Computed values

TASK gives oxygen-vacancy–sulfur complex near the interface of an amorphous SiO$_{2}$ film on amorphous InGaZnO$_{4}$ (0.3 Å into the amorphous SiO2 from interface 1) (remark: one site in one model; shallow levels aren't counted; the passivant doesn't stay bonded at the defect; includes a wider rearrangement of the stack; a charge that is stable in HSE06 wasn't tried in r2SCAN; its depth differs with its charge) a q(E$_{F}$ = E$_{VBM}$), a-InGaZnO$_{4}$ of 4 e and a q(E$_{F}$ = E$_{CBM}$), a-InGaZnO$_{4}$ of 0.00 e.